amorphous Si3N4 with 4.3 NH2 and 4.3 NH per nm², reaction [C2H3O2]* + Ru(tmm)(CO)3 → [C2H3O2]Ru(tmm)(CO)2* + CO (Ru(tmm)(CO)3 = tricarbonyl(trimethylenemethane)ruthenium) at a full inhibitor layer of acetic acid (bound by AcOH + NH2* → C2H3O2* + NH3; 4.3 per nm²), 1.16 nm² cell, gas at 10 Pa; transition-state theory on ωB97M-V//r2SCAN+rVV10 (remark: not checked against measurements; an unconfirmed saddle; its edge-sharing tetrahedra may be unusually reactive; one patch of a glass that a learned potential made; the slab has a lower form; with estimated vibrations); log10 of net reaction events per site per second at 150 °C, disregarding competing reactions: -14.9; log10 of net reaction events per site per second at 250 °C, disregarding competing reactions: -12.1; log10 of net reaction events per site per second at 350 °C, disregarding competing reactions: -10.2
α-quartz SiO2 in P3221, C on Si's site next to Sn on Si's site, charge +1, C1 symmetry, local vibrational mode: the 2nd highest of 2; r²SCAN (remark: its lab check passed, but had no case like this); harmonic vibrational frequency: 1480 1/cm; ω_harm (¹²C → ¹³C at the defect's C): 1442 1/cm
the reaction Al(CH3)Br* → Al(CH3)* + Br* on Mo(110); rev-vdW-DF2 (remark: this method puts whole depositions too far uphill; a bond is so stretched that an adsorbate may be little more than its pieces); reaction energy with each species adsorbed separately: -0.31 eV
gas-phase dissociative ionization e⁻ + EtCpH → C5H5 (SMILES [C]1=CC=CC1) + C2H5⁺ + 2 e⁻, parent molecule: 1-ethylcyclopentadiene; PBE0-D3(BJ)//ωB97X-D3(BJ); thermodynamic threshold energy at 0 K: 12.59 eV
amorphous In-Ga-Zn-O (In:Ga:Zn = 5:1:6), Ga atom (bonded to 4 O; 3.79 Å from the defect) at interstitial H (charge +1; as a hydroxyl; nearest metals In at 2.6 Å, In at 2.6 Å, In at 2.7 Å, In at 2.8 Å and Zn at 3.5 Å); HSE06 on r2SCAN geometries (remark: such values missed their lab check; a learned potential made the glass; includes a lasting rearrangement of the glass); nuclear quadrupole coupling constant C_Q of ⁷¹Ga: 12.9 MHz
SiH3(NMe2) adsorbed on hydroxylated monoclinic ZrO2(-111), with 4.5 bridging OH per nm², coverage 0.75 per nm², intact; RPA@PBEsol//r2SCAN+rVV10 (remark: not checked against measurements; a bond of the surface opens); adsorption energy, negative when adsorption is favourable: -1.58 eV
(0001) face of 4H-SiC with one fluorine atom bonded to every surface silicon atom, etch step (*C)3SiF + HF(g) → (*C)2SiF2 + *CH (HF breaking the Si-C back bond), 0.98 nm² surface cell; HSE06-D3(BJ)//r2SCAN+rVV10 with a ωB97M-V cluster correction (remark: not checked against measurements; on the hexagonally stacked one of this polytype's two terraces); energy of adsorption before reaction (negative = favourable): -0.07 eV; ΔE_rxn from isolated reactants to product: 1.26 eV
perovskite SrTiO3 with 1 Na for Sr and 1 F for O in 4 formula units, lowest arrangement found, stress-free, space group Cm, pseudocubic axes a ≤ b ≤ c; PBEsol on r2SCAN+rVV10 geometries (remark: this method missed its lab check); aa component of the electronic dielectric tensor: 5.79; bb component of the electronic dielectric tensor: 5.40; high-frequency relative permittivity parallel to the c axis: 5.76